First-principles data

Bi substituting for S (site 2 of 3) in MoVS3Se (Pmm2) (1 in 12) was studied in r²SCAN (remark: doubtful: it includes the strain energy of another functional's geometry), where its substitution energy equals 2.06 eV.

Se(S) (3-fold site) in Tl2Cu2ZrS4 (P-1, no. 2) (1 of 12 replaced) was studied in BEEF-vdW, where its substitution energy equals 0.36 eV.

Within r²SCAN, Cd substituting for Zn (site 2 of 3) in Hg5Zn3Te8 (P1) (1 in 6) is found to have a substitution energy of -0.06 eV.

Within r²SCAN, Rh(Zn) in chalcopyrite ZnGeAs2 (1 of 8 replaced) (remark: doubtful) is found to have a substitution energy of 0.96 eV.

Within BEEF-vdW, C(S) in 2H-NbS2 (1 of 16 replaced) (remark: doubtful: it includes the strain energy of another functional's geometry) is found to have a substitution energy of 2.51 eV.

Within HSE06, Rh(Ru) in Na4RuH6 (R-3c, no. 167) (1 of 4 replaced) (remark: doubtful: it includes the strain energy of another functional's geometry) is found to have a substitution energy of 0.89 eV.

Ga(Si) (site 7 of 7) in GeSi13 (Cm, no. 8) (1 of 65 replaced) was studied in vdW-DF2 (remark: doubtful: it includes the strain energy of another functional's geometry), where its substitution energy equals 0.50 eV.

Li substituting for Ni (site 2 of 2) in FeCoNiB3 (Cm) (1 in 6) was studied in BEEF-vdW (remark: doubtful: it includes the strain energy of another functional's geometry), where its substitution energy equals 0.65 eV.

Within r²SCAN, Cu substituting for Co in Mg2RuCoSb2 (C2/c) (1 in 4) is found to have a substitution energy of 0.07 eV.

Within LAK, Al(Pb) (next to 6 Te) in Pb3Sn3SeTe5 (P2/m, no. 10) (1 of 6 replaced) (remark: doubtful: it includes the strain energy of another functional's geometry) is found to have a substitution energy of 1.31 eV.

Within SevenNet-0+D3(BJ) (machine-learned potential), Pb(Au) in K3NaAu2Sb2 (Pm, no. 6) (1 of 8 replaced) is found to have a substitution energy of 0.73 eV.

Within LDA, As(S) in InHS (P-1, no. 2) (1 of 8 replaced) (remark: doubtful: it includes the strain energy of another functional's geometry) is found to have a substitution energy of 2.13 eV.